DFT results

1. gallium mononitride, osmium substituting for gallium (OsGa), charge +3, spin 1, about C3v symmetry, nucleus: Ga with 4 N at 1.92 to 2.08 Å, 3.29 Å from the atom with the most spin, mean of 3 alike: DD-PBE0 on HSE06 geometries quadrupole coupling eQVzz/h of ⁶⁹Ga 42.5 MHz, net spin on the atom (in its Voronoi cell) 0.013 electrons